compound & space group & theory & bulk modulus B [GPa] \\
\hline
TiMo & Cmmm & r2SCAN & 184 \\
La$_{2}$NiGaSi$_{2}$ & Imm2 & r2SCAN & 89 \\
ZrCuGe$_{2}$ & P4/nmm & r2SCAN & 126 \\
rock-salt YBi & Fm-3m & r2SCAN+rVV10 & 60 \\
Hf2Si & I4/mcm & r2SCAN & 148 \\
YSc3O6 & P21/m & r2SCAN & 182 \\
Ga2Si2O7 & C2/c & r2SCAN & 129 \\
La$_{2}$AuZnGe$_{2}$ & Pmm2 & r2SCAN & 82 \\
K$_{3}$HSe$_{2}$O$_{8}$ & C2/c & r2SCAN+rVV10 & 31 \\
La2Ga6Al & P-3m1 & r2SCAN & 74 \\
La$_{4}$Rh$_{2}$Au & I-42d & r2SCAN & 57 \\
Sc$_{11}$Ir$_{4}$ & Fm-3m & r2SCAN & 107 \\
Th$_{3}$Ge$_{2}$ & P4/mbm & r2SCAN & 86 \\
Cu$_{5}$Ag$_{4}$ & I4/mmm & r2SCAN & 126 \\
Ba$_{4}$Te$_{2}$I$_{3}$ & Immm & r2SCAN & 19 \\
BaMg3Ge2 & C2/m & r2SCAN & 45 \\